vdW-DF-C09 run on AgAu2(100) surface (space group No. 62), 11.6 Å thick film (remark: doubtful: the k-mesh, or the interpolation on it, may be too coarse) finished: work function φ = 4.69 eV
HLE17 run on Al3Ag(110) surface (space group No. 129), 10.2 Å thick film finished: work function φ = 5.04 eV
SCAN+rVV10 run on NbAgRb2Se4(100) surface (space group No. 70), 4.5 Å thick film finished: work function φ = 3.63 eV
vdW-DF3-opt2 run on BaPtZnIn (space group R3m), (11-20) surface, 4.5 Å film finished: work function φ = 3.03 eV